aluminum oxide in R3̄c, corundum phase, (0001) biaxial tension, equal in-plane strains, relaxed along the plane normal by DFT-r2SCAN (remark: past the first instability in r2SCAN) → minimum phonon frequency over q-points commensurate with a small supercell at a biaxial strain of 16% (excluding acoustic modes at Γ, imaginary given as negative) 0.75 THz
tantalum nitride in P6̄m2, WC prototype, tensile loading in the [0001] direction at fixed hydrostatic pressure P = 4 GPa, other stresses relaxed, stress and strain referenced to equilibrium at P by DFT-r2SCAN → lowest normal-mode frequency of a small supercell at tensile strain ε = 10% (centre-of-mass translations omitted, negative for an unstable mode) 2.69 THz, lowest normal-mode frequency of a small supercell at tensile strain ε = 15% (centre-of-mass translations omitted, negative for an unstable mode) 2.36 THz
silicon carbide in P6₃mc, 4H, biaxial tension, εxx = εyy, σzz = 0, z ⊥ (101̄0) by DFT-r2SCAN → minimum phonon frequency over q-points commensurate with a small supercell at a biaxial strain of 10% (excluding acoustic modes at Γ, imaginary given as negative) 5.53 THz, minimum phonon frequency over q-points commensurate with a small supercell at a biaxial strain of 14% (excluding acoustic modes at Γ, imaginary given as negative) 5.24 THz
copper in Fm3̄m, under uniaxial compression along [111], all other stress components relaxed by DFT-r2SCAN → minimum phonon frequency over q-points commensurate with a small supercell at a compressive strain of 8% (excluding acoustic modes at Γ, imaginary given as negative) 2.48 THz, minimum phonon frequency over q-points commensurate with a small supercell at a compressive strain of 12% (excluding acoustic modes at Γ, imaginary given as negative) 1.45 THz
tungsten disilicide in I4/mmm, C11b crystal, equal tensile stress in all directions by DFT-r2SCAN (remark: past the first instability in r2SCAN) → lowest phonon frequency at 10% mean linear strain (small-supercell wavevectors, translational modes excluded, negative if imaginary) -1.17 THz
molybdenum in Im3̄m, under (112)[111̄] shear, all other stress components relaxed by DFT-r2SCAN (remark: past the first instability in r2SCAN) → lowest vibrational frequency of a small supercell strained 28% in shear (rigid translations removed, imaginary shown as negative) -0.75 THz, lowest vibrational frequency of a small supercell strained 31.5% in shear (rigid translations removed, imaginary shown as negative) -1.67 THz
iridium in Fm3̄m, tensile loading in the [100] direction, uniaxial stress state by DFT-r2SCAN (remark: past the first instability in r2SCAN) → lowest normal-mode frequency of a small supercell at tensile strain ε = 12.5% (centre-of-mass translations omitted, negative for an unstable mode) -1.88 THz, lowest normal-mode frequency of a small supercell at tensile strain ε = 15% (centre-of-mass translations omitted, negative for an unstable mode) -2.80 THz, lowest normal-mode frequency of a small supercell at tensile strain ε = 17.5% (centre-of-mass translations omitted, negative for an unstable mode) -3.34 THz
TiN in Fm-3m, in compression along [100], other stresses relaxed by DFT-r2SCAN (remark: past the first instability in r2SCAN) → minimum phonon frequency over q-points commensurate with a small supercell at a compressive strain of 14% (excluding acoustic modes at Γ, imaginary given as negative) -3.09 THz, minimum phonon frequency over q-points commensurate with a small supercell at a compressive strain of 16% (excluding acoustic modes at Γ, imaginary given as negative) -6.61 THz, minimum phonon frequency over q-points commensurate with a small supercell at a compressive strain of 18% (excluding acoustic modes at Γ, imaginary given as negative) -12.31 THz, minimum phonon frequency over q-points commensurate with a small supercell at a compressive strain of 28% (excluding acoustic modes at Γ, imaginary given as negative) -36.52 THz
indium phosphide in F4̄3m, tensile loading in the [211] direction, uniaxial stress state by DFT-r2SCAN → lowest normal-mode frequency of a small supercell at tensile strain ε = 17.5% (centre-of-mass translations omitted, negative for an unstable mode) 1.15 THz
ruthenium aluminide in Pm3̄m, (100) biaxial tension, equal in-plane strains, zero out-of-plane normal stress by DFT-r2SCAN (remark: run without spin, though a magnetic state lies lower at the highest stress) → minimum phonon frequency over q-points commensurate with a small supercell at a biaxial strain of 8% (excluding acoustic modes at Γ, imaginary given as negative) 1.96 THz, minimum phonon frequency over q-points commensurate with a small supercell at a biaxial strain of 10% (excluding acoustic modes at Γ, imaginary given as negative) 1.58 THz
gallium arsenide in F4̄3m, relaxed [100] tensile loading at a fixed hydrostatic pressure of 8 GPa, with the pressurized crystal as the stress and strain reference by DFT-r2SCAN → lowest normal-mode frequency of a small supercell at tensile strain ε = 17.5% (centre-of-mass translations omitted, negative for an unstable mode) 1.51 THz, lowest normal-mode frequency of a small supercell at tensile strain ε = 25% (centre-of-mass translations omitted, negative for an unstable mode) 1.08 THz
cobalt disilicide in Fm3̄m, fluorite phase, relaxed tensile test along [100], constant confining pressure of 4 GPa, σ and ε referenced to the hydrostatically compressed crystal by DFT-r2SCAN (remark: run without spin, though a magnetic state lies lower at the highest stress) → lowest normal-mode frequency of a small supercell at tensile strain ε = 12.5% (centre-of-mass translations omitted, negative for an unstable mode) 0.82 THz